Computed values

At the r2SCAN with half a core hole level, an O atom (neighbours Zn at 1.92 Å (which has 5 O), Zn at 1.98 Å (5 O), Zn at 2.01 Å (4 O), In at 2.19 Å (5 O)) in amorphous In-Ga-Zn-O (In:Ga:Zn = 1:1:2) (defect-free, quenched sample 3, 1 eV broadening, energy scale calibrated to ZnO's measured peak) (remark: such values missed their lab check; a learned potential made the glass) shows a rising-edge energy at 0.25 Mb in the O K-edge absorption spectrum of 531.83 eV, a spectral centroid Ec of the oxygen K-edge absorption in the range 528 to 548 eV of 539.08 eV, an energy of the 1st of 4 peaks in the oxygen K-edge X-ray absorption spectrum of 535.1 eV, an O K-edge absorption peak energy (2nd of 4 peaks) of 537.2 eV, an O K-edge XANES peak position (peak 3 of 4) of 539.7 eV and an O K-edge XAS peak position (4th of 4 peaks) of 541.4 eV.